Computed values

Within PBE+D3(BJ), a 2D slab of SbVSe₄ in P2/m, monoclinic (2-layer) (remark: doubtful: the cells may differ in a second way, such as a distortion that only some of them made, so their differences needn't come from the stated change) is found to have a net spin moment of 0.06 μ_B/atom.